Computed values

AuAgPd₂In₂ (P3m1, no. 156), +3% equibiaxial strain in (0001) by DFT (r2SCAN) → strain perpendicular to the (0001) plane -2.093 %
Zr₃As₄ (I-43d, no. 220) by SevenNet-l3i5 (machine-learned potential) → K0 138 GPa